Simulation summary

Task: estimate the v2-sregTM result for NbPtSe2Te2 (P-3m1).
Answer: density of electronic states g(E) within roughly 0.2 eV on either side of the Fermi level 0.416 states/eV per atom

Q: What does LDA give for C11b Cr2Al (I4/mmm) (+1.5% uniaxial strain along [001])?
A: The density of electronic states g(E) within roughly 0.2 eV on either side of the Fermi level is 0.838 states/eV per atom, the average Fermi velocity is 2.826 10⁵ m/s, the E_strained − E_unstrained is 2.068 meV per atom and the axial stress under uniaxial loading (tensile positive) is 3.685 GPa.

Q: What does r2SCAN give for La3LuCo4Sn2 (Amm2) (remark: doubtful: it relaxed to a cell whose proportions differ from the given one's by over 8%)?
A: The density of electronic states g(E) within roughly 0.2 eV on either side of the Fermi level is 0.661 states/eV per atom, the spin polarization ratio near the Fermi energy is -29.51 % and the maximum site-projected spin moment is 1.444 Bohr magnetons.

Q: What does WC give for Zr2CoNiBi2 (P-4m2)?
A: The density of electronic states g(E) within roughly 0.2 eV on either side of the Fermi level is 0.486 states/eV per atom.

Task: estimate the LDA result for Ag2CuIn2 (C2/m) (-1.5% biaxial strain in the (010) plane).
Answer: density of electronic states g(E) within roughly 0.2 eV on either side of the Fermi level 0.266 states/eV per atom, E_strained − E_unstrained 3.857 meV per atom and mean in-plane stress σ∥ (positive = tensile) -2.358 GPa

Q: What does BEEF-vdW give for Fe4PtPd (F-43m) (-1% uniaxial strain along [001])?
A: The density of electronic states g(E) within roughly 0.2 eV on either side of the Fermi level is 0.695 states/eV per atom, the spin polarization ratio near the Fermi energy is -4.27 % and the maximum site-projected spin moment is 2.344 Bohr magnetons.

Task: estimate the TM result for TiRu2Al5 (Cm).
Answer: density of electronic states g(E) within roughly 0.2 eV on either side of the Fermi level 0.579 states/eV per atom

Q: What does PBEsol give for Sr2ZnAg4Ga3 (P-4m2) (on the lattice of Sr2MgAg4Ga3)?
A: The density of electronic states g(E) within roughly 0.2 eV on either side of the Fermi level is 0.528 states/eV per atom.